Task: estimate the optB88-vdW//rev-vdW-DF2 result for N₂H₄/Ru(101̄5) with 1.8 EtCp nm⁻² preadsorbed (cell cross-section 1.69 nm^2) (remark: the same calculation in rev-vdW-DF2 missed its lab check on clean surfaces).
Answer: adsorption energy E_ads (negative = bound) -1.50 eV